DFT results

| Formula | Symmetry | Functional | Result |
|---|---|---|---|
| CsLi2Cl3 | Pbcn | r2SCAN+rVV10 | mean Bader basin volume (Cs) 38.1 Å³; mean Bader basin volume (Li) 3.5 Å³; mean Bader basin volume (Cl) 35.4 Å³ |
| MoNiRh₂ | Pmmn | r2SCAN | mean Bader basin volume (Mo) 12.6 Å³; mean Bader basin volume (Ni) 10.9 Å³; mean Bader basin volume (Rh) 14.8 Å³ |
| MnAuGa | P6̄m2 | r2SCAN | mean Bader basin volume (Mn) 12.5 Å³; mean Bader basin volume (Au) 21.8 Å³; mean Bader basin volume (Ga) 15.3 Å³ |
| VW4Al | C2/m | r2SCAN | mean Bader basin volume (V) 10.4 Å³; mean Bader basin volume (W) 18.2 Å³; mean Bader basin volume (Al) 8.3 Å³ |
| Nb₉O₂₁(PO₄) | I4̄ | r2SCAN | mean Bader basin volume (Nb) 9.3 Å³; mean Bader basin volume (P) 2.7 Å³; mean Bader basin volume (O) 14.9 Å³ |
| LaMn₁₀Si₂ | C2 | r2SCAN | mean Bader basin volume (La) 20.5 Å³; mean Bader basin volume (Mn) 13.9 Å³; mean Bader basin volume (Si) 18.6 Å³ |
| K2TcBr2Cl4 | C2/m | r2SCAN+rVV10 | mean Bader basin volume (K) 21.6 Å³; mean Bader basin volume (Tc) 12.7 Å³; mean Bader basin volume (Br) 34.5 Å³; mean Bader basin volume (Cl) 29.9 Å³ |
| La₂NiCu₃Ga₄ | P4̄m2 | r2SCAN | mean Bader basin volume (La) 21.7 Å³; mean Bader basin volume (Ni) 16.2 Å³; mean Bader basin volume (Cu) 16.7 Å³; mean Bader basin volume (Ga) 17.8 Å³ |
| BaIn | Cmcm | r2SCAN | mean Bader basin volume (Ba) 31.3 Å³; mean Bader basin volume (In) 41.7 Å³ |
| C₅H₆N₂OS | P2₁/c | r2SCAN+rVV10 | mean Bader basin volume (C) 8.3 Å³; mean Bader basin volume (H) 5.1 Å³; mean Bader basin volume (O) 17.4 Å³; mean Bader basin volume (N) 13.0 Å³; mean Bader basin volume (S) 32.2 Å³ |
| VMo₅Si₂ | P4̄m2 | r2SCAN | mean Bader basin volume (V) 10.1 Å³; mean Bader basin volume (Mo) 14.9 Å³; mean Bader basin volume (Si) 14.9 Å³ |
| Tb₂SnI₂ | R3̄m | r2SCAN+rVV10 | mean Bader basin volume (Tb) 19.1 Å³; mean Bader basin volume (Sn) 40.7 Å³; mean Bader basin volume (I) 47.9 Å³ |
| CuSeF₆ | P1̄ | r2SCAN+U | mean Bader basin volume (Cu) 8.8 Å³; mean Bader basin volume (Se) 9.4 Å³; mean Bader basin volume (F) 14.0 Å³ |
| Sr₈Pd₃Ag₂ | Cmmm | r2SCAN | mean Bader basin volume (Sr) 24.8 Å³; mean Bader basin volume (Pd) 43.9 Å³; mean Bader basin volume (Ag) 55.6 Å³ |
| ZrCr₂ | I4₁/amd | r2SCAN | mean Bader basin volume (Zr) 16.2 Å³; mean Bader basin volume (Cr) 16.9 Å³ |
| La₈Y₂Mg | C2/m | r2SCAN | mean Bader basin volume (La) 36.5 Å³; mean Bader basin volume (Y) 36.1 Å³; mean Bader basin volume (Mg) 33.0 Å³ |
| SbNS₂F₆ | C2/m | r2SCAN+rVV10 | mean Bader basin volume (Sb) 8.1 Å³; mean Bader basin volume (N) 13.8 Å³; mean Bader basin volume (S) 22.4 Å³; mean Bader basin volume (F) 15.5 Å³ |
| Y₂Ag₅Zn₁₂ | R3̄m | r2SCAN | mean Bader basin volume (Y) 16.8 Å³; mean Bader basin volume (Ag) 18.3 Å³; mean Bader basin volume (Zn) 15.9 Å³ |
| CsPa₂F₁₁ | Ibam | r2SCAN | mean Bader basin volume (Cs) 36.1 Å³; mean Bader basin volume (Pa) 15.4 Å³; mean Bader basin volume (F) 16.8 Å³ |
| LiTlAgCl₅ | C2/c | r2SCAN+rVV10 | mean Bader basin volume (Li) 3.7 Å³; mean Bader basin volume (Tl) 17.6 Å³; mean Bader basin volume (Ag) 22.0 Å³; mean Bader basin volume (Cl) 30.2 Å³ |
| calcium ferrate(IV) (CaFeO₃) | Pnma | r2SCAN+U | mean Bader basin volume (Ca) 11.1 Å³; mean Bader basin volume (Fe) 6.7 Å³; mean Bader basin volume (O) 11.9 Å³ |
| MnTeO₄ | Cmmm | r2SCAN+U | mean Bader basin volume (Mn) 9.3 Å³; mean Bader basin volume (Te) 9.6 Å³; mean Bader basin volume (O) 13.2 Å³ |
| ordered CaSe₀.₅S₀.₅ | R3̄m | r2SCAN | mean Bader basin volume (Ca) 13.6 Å³; mean Bader basin volume (Se) 37.1 Å³; mean Bader basin volume (S) 34.0 Å³ |
| gadolinium fluoride (GdF₃) | Pnma | r2SCAN | mean Bader basin volume (Gd) 13.4 Å³; mean Bader basin volume (F) 12.3 Å³ |
| LuScO₂ | R3̄m | r2SCAN | mean Bader basin volume (Lu) 12.2 Å³; mean Bader basin volume (Sc) 21.9 Å³; mean Bader basin volume (O) 14.7 Å³ |
| PbMnBr6 | P-31m | r2SCAN+U+rVV10 | mean Bader basin volume (Pb) 27.3 Å³; mean Bader basin volume (Mn) 9.9 Å³; mean Bader basin volume (Br) 35.5 Å³ |
| DyRhSn | P6̄2m | r2SCAN | mean Bader basin volume (Dy) 16.3 Å³; mean Bader basin volume (Rh) 23.1 Å³; mean Bader basin volume (Sn) 22.9 Å³ |
| ZrFe5P3 | Pnma | r2SCAN | mean Bader basin volume (Zr) 13.0 Å³; mean Bader basin volume (Fe) 10.4 Å³; mean Bader basin volume (P) 14.9 Å³ |
| calcium titanate (CaTiO₃) | R3̄c | r2SCAN | mean Bader basin volume (Ca) 11.6 Å³; mean Bader basin volume (Ti) 6.6 Å³; mean Bader basin volume (O) 12.6 Å³ |
| HfPd₂ | I4/mmm | r2SCAN | mean Bader basin volume (Hf) 12.9 Å³; mean Bader basin volume (Pd) 18.8 Å³ |
| ordered Sr₀.₅Ca₀.₅Rh₂ | F4̄3m | r2SCAN | mean Bader basin volume (Sr) 16.3 Å³; mean Bader basin volume (Ca) 12.8 Å³; mean Bader basin volume (Rh) 20.1 Å³ |
| TaFeRhGa | F4̄3m | r2SCAN | mean Bader basin volume (Ta) 13.4 Å³; mean Bader basin volume (Fe) 12.6 Å³; mean Bader basin volume (Rh) 17.6 Å³; mean Bader basin volume (Ga) 12.7 Å³ |